Calculated properties

compound  space group  system  theory  volume [Å³ per atom]
Y$_4$CGa$_2$  I4/mmm  -  DFT (PBEsol)  23.3
Ag$_3$CuBr$_8$  R$\bar{3}$m  at 4 GPa  revTPSS  23.4